Simulation summary

Q: What does r²SCAN give for Sc$_2$V$_2$GeSi (P4mm)?
A: The mean density of states in a window of roughly ±0.2 eV centred on E$_F$ is 0.549 states/eV per atom, the spin polarisation of the electronic states near the Fermi level is 26.79 % and the maximum atom-resolved spin moment is 0.226 Bohr magnetons.

Task: estimate the PBEsol result for PbHgSeTe (R3m).
Answer: enthalpy of formation -0.2 eV/atom